compound; space group; system; method; result
Zr3Zn3O; Fd-3m; -; r²SCAN; computed Eg 0.0 eV
HfTi2ZnN; P4/mmm; -; r²SCAN; "magnetic moment at the Hf site 0.04 μ_B; magnetic moment at the Ti site 0.25 μ_B"
Ba8SrAu5; C2/m; -; r²SCAN; magnetic moment at the Sr site 0.07 μ_B
ordered Rb0.5Na1.5AgSb; Pm; Sb-121 Moessbauer spectrometry; r2SCAN+rVV10; mean isomer shift δ with respect to InSb 0.95 mm/s
Nd2Fe2O3Se2; I4/mmm; -; r²SCAN; "Nd 5d orbital occupancy per atom 1.3; barycentre of the filled part of the Nd 5d band referenced to the valence band edge Ev -4.13 eV; Fe 3d orbital occupancy per atom 6.3; barycentre of the filled part of the Fe 3d band referenced to the valence band edge Ev -3.12 eV; O 2p orbital occupancy per atom 4.9; barycentre of the filled part of the O 2p band referenced to the valence band edge Ev -4.18 eV"
FrTa(PO4)2; C2/m; -; r2SCAN shifted to the HSE06 gap; "index of refraction for b-polarized light (589 nm) 1.69; index of refraction at 589 nm for light polarized 32° from the c-axis 1.69; principal refractive index at 589 nm (36° from a) 1.71"
La2AuGaAl6; P4mm; -; r²SCAN; "intraband plasma frequency 2.51 eV; RMS Fermi velocity 4.61 ×10⁵ m/s; interconnect figure of merit ρλ 39.3 ×10⁻¹⁶ Ω m²; plasma frequency along the direction where it is lowest 1.92 eV; maximum Drude plasma frequency 2.76 eV; product of resistivity and electron mean free path along the most favourable axis 33.5 ×10⁻¹⁶ Ω m²"
KAgCuBr5; C2/c; -; r2SCAN+rVV10; "nearest-neighbour bond length d(Cu–Br) 2.36 Å; nearest-neighbour bond length d(Ag–Br) 2.58 Å; nearest-neighbour bond length d(K–Br) 3.31 Å"
CuInPoSe; I212121; -; r2SCAN+rVV10; electronic density of states N(EF) with SO coupling 0.00 per eV per atom
Sr2Mg6In3; P-62m; -; r²SCAN; "bandwidth of hyperbolic dispersion 0.00 eV; avg. Im ε_inter for λ from 800 to 2500 nm 42"
Sc4NTe3; Cmmm; -; r²SCAN; "electric field gradient Vzz at N -2.80 ×10²¹ V/m²; ηQ(N) 0.38; magnitude of the N quadrupole coupling constant 1.39 MHz; highest pure quadrupole resonance frequency of nitrogen 1.17 MHz"
Ca2Mo3As3; P-6m2; -; r²SCAN; "nearest-neighbour Mo–Mo distance 2.65 Å; nearest-neighbour bond length d(Mo–As) 2.71 Å; nearest-neighbour bond length d(Ca–As) 2.89 Å"